HSE06 predicts that the (100) face of TaAsTe in Immm (t_film = 3.6 Å) has a density of states within about 0.2 eV of the Fermi level of 0.443 states/eV per atom.
HSE12s predicts that the (11-20) face of PbRaTeO6 in P312 (t_film = 5.5 Å) has an electron affinity of 4.65 eV.